Computed values

compound & case & theory & remark & result \\
\hline
O dangling bond (backed by one Si) near the interface of SiO2 on Si(001) under 1.5% biaxial compression & d$_{int}$ = 5.4 Å (in a-SiO$_{2}$, from interface #1) & TASK & one site in one model; one charge is only metastable; a nearby site is lower; a lower state of another sort isn't counted; the same calculation in HSE06 missed its lab check & transition level above valence band of Si (0/-1) -0.71 eV \\
H interstitial near the Si(001) interface with Si$_{3}$N$_{4}$ & d = 1.0 Å into Si from interface 1, N-bonded (1) for q = +1, Si-bonded (1) for q = -1 & TASK & one site in one model; the same calculation in HSE06 missed its lab check & transition level above valence band of Si (+1/-1) 0.48 eV \\
a Si dangling bond (backed by two Si and one O) near the interface of HfO2/nitrided SiO2 on Si(001) & 0.4 Å into the Si from interface 1, the upper (001) face of Si against SiO2 & TASK & one site in one model; one charge is only metastable; the same calculation in HSE06 failed its lab check & transition level above valence band of Si (+1/0) -0.11 eV \\
an O vacancy with added H near the interface of HfO2 on Si(001) & 0.3 Å into the amorphous HfO2 from interface 1, the upper (001) face of Si against HfO2 & DFT (r2SCAN) & one site in one model; one charge is only metastable; the passivant doesn't stay bonded at the defect; the defect moves or rebonds away from this site; includes a wider rearrangement of the stack; the same calculation in HSE06 missed its lab check & transition level above valence band of Si (+3/+2) 1.00 eV \\
missing O atom near the interface of a Si$_{2}$N$_{2}$O film on Si(001) & 1.8 Å from interface 2 in a-Si$_{2}$N$_{2}$O, coordinated by 2 Si & HISS & one site in one model; a lower state of another sort isn't counted; the same calculation in HSE06 missed its lab check & transition level above valence band of Si (+2/+1) 0.18 eV; transition level above valence band of Si (+1/0) 0.81 eV \\
H interstitial near the Si(001) interface with Si$_{4}$O$_{5}$N$_{2}$ & 5.5 Å into the Si from interface 1, bonded to 2 Si at charge +1, bonded to 1 Si at charge -1 & DFT (r2SCAN) & one site in one model; its depth differs with its charge; the same calculation in HSE06 missed its lab check & transition level above valence band of Si (+1/-1) 0.60 eV \\
vacant O site near the interface of the Hf$_{0.5}$Zr$_{0.5}$O$_{2}$/SiO$_{2}$ stack on the (001) face of Si & 0.4 Å into the amorphous SiO2 from interface 3, the second interface of SiO2 with Hf0.5Zr0.5O2, at a site bonded to 1 Hf + 1 Si + 1 Zr & hybrid DFT (HSE06) & one site in one model; one charge is only metastable; not converged with the cell's size; this method missed its lab check & transition level above valence band of Si (+1/0) -1.23 eV; transition level below conduction band of Si (+1/0) 2.36 eV; transition level above valence band of amorphous Hf0.5Zr0.5O2 (+1/0) 2.06 eV; transition level below conduction band of amorphous Hf0.5Zr0.5O2 (+1/0) 3.25 eV; transition level above valence band of amorphous SiO2 (+1/0) 2.62 eV; transition level below conduction band of amorphous SiO2 (+1/0) 4.85 eV \\
missing O atom near the interface of an Al$_{2}$O$_{3}$ film on Si(001) & Al$_{2}$O$_{3}$/Si(001) interface 1 (upper Si face), 6.7 Å into the a-Al$_{2}$O$_{3}$, site coordinated by 3 Al & HISS & one site in one model; a metastable level in HSE06; includes a wider rearrangement of the stack; not converged with the cell's size; a lower structure may be missing; the same calculation in HSE06 missed its lab check & transition level above valence band of Si (+2/+1) 0.73 eV \\